DFT results

Task: estimate the r²SCAN+rVV10 result for As39Te13Se48 glass (at.%) (remark: a learned potential made the glass).
Answer: mean Born effective charge (BEC) on arsenic atoms 1.59 e, mean Born effective charge (BEC) on selenium atoms -1.26 e and mean Born effective charge (BEC) on tellurium atoms -0.17 e

Q: What does r²SCAN+rVV10 give for ZrO2–TiO2 glass (67 mol% ZrO2, 33 mol% TiO2) (remark: a learned potential made the glass)?
A: The density is 5.03 g/cm^3.

Task: estimate the r²SCAN+rVV10 result for Si0.7Y0.3O1.11N0.5 glass (remark: a learned potential made the glass).
Answer: harmonic lattice specific heat C_V at 500 K 0.744 kJ/(kg K) and harmonic lattice specific heat C_V at 600 K 0.787 kJ/(kg K)

Task: estimate the r²SCAN+rVV10 result for SiO2–La2O3–SrO glass (67.9 mol% SiO2, 21.2 mol% La2O3, 10.9 mol% SrO) (remark: a learned potential made the glass).
Answer: harmonic lattice specific heat C_V at 500 K 0.575 kJ/(kg K) and harmonic lattice specific heat C_V at 600 K 0.602 kJ/(kg K)